According to PBE+U, orthorhombic Sc2Cr2Fe2O9 (Pbam, No. 55) has a volume of 11.9 Å³ per atom.

At the PET-OMat-S (machine-learned potential) level, trigonal CdZnTe2 (P3m1, No. 156) shows a C44 of 14.56 GPa.

At the optB88-vdW level, orthorhombic CaZrRh2In10 (Pmmm, No. 47) shows a calculated band-gap energy of 0.00 eV.

According to GGA-PBE, rhombohedral V2CSi (R-3m, No. 166) (at the lattice parameters of Nb2CSi) has an electronic density of states near the Fermi level (within about 0.2 eV) of 1.089 states/eV per atom and an avg. Fermi velocity vF of 2.754 10⁵ m/s.

At the rev-vdW-DF2 level, monoclinic Ge4Se3Te (Pm, No. 6) shows a volume of 24.7 Å³ per atom.

According to PET-OMat-S (machine-learned potential), orthorhombic W5Nb (Cmmm, No. 65) has a G_VRH of 117.7 GPa, a Young's modulus (Voigt–Reuss–Hill average) of 308.5 GPa, a Voigt-Reuss-Hill Poisson ratio ν_VRH of 0.311, a longitudinal sound speed in the polycrystalline material of 5.021 km s⁻¹, a transverse elastic wave velocity in the polycrystal of 2.630 km s⁻¹ and a θD^el of 344.3 K.

At the SevenNet-0+D3(BJ) (machine-learned potential) level, rhombohedral Bi3SbTe6 (R3m, No. 160) shows a volume of 33.0 Å³ per atom.

At the r²SCAN level, Ruddlesden-Popper Sr2MnO4 (+2% strain applied along the [110] axis) shows a net magnetic moment μ of 0.00 μB per atom.

At the MACE-MPA-0 (machine-learned potential) level, ZrTi2N3 (Immm) (-3% biaxial strain in the (001) plane, other dimensions held) shows a strain energy of 36.87 meV/atom and a direction-averaged in-plane stress σip (positive for tension) of -20.07 GPa.

According to PET-OMat-S+D3(BJ) (machine-learned potential), trigonal In4Te2SeS (P3m1, No. 156) has a volume of 31.5 Å³ per atom.

According to LDA, trigonal Ge5Si3 (P3m1, No. 156) (-0.5% strain applied along the [11-20] axis) has a calculated band-gap energy of 0.25 eV.

At the GGA-PBEsol level, tetragonal ScAgHf2O6 (I-42m, No. 121) shows a D_calc of 8.280 g/cm^3, a mean NN distance of 2.129 Å, a cell parameter a of 5.441 Å, a c-axis lattice parameter of 8.208 Å and a Hf-site bond length averaged over the 6 nearest neighbours of 2.057 Å.

According to SevenNet-l3i5 (machine-learned potential), Si9C (Imm2) (+4.5% shear strain between [001] and [010]) has a strain energy of 6.925 meV/atom and a shear stress component of 2.676 GPa.

According to PBE+U, tetragonal Li2Gd2FeGa8 (I4/mmm, No. 139) has a volume of 18.1 Å³ per atom.

At the SevenNet-l3i5 (machine-learned potential) level, orthorhombic Ni2GeSi (Pmn2_1, No. 31) shows a ΔHf of -0.41 eV atom⁻¹.

According to GGA-PBEsol, a nanosheet of VS2 (vanadium disulfide) has an E_vac − EF of 5.50 eV.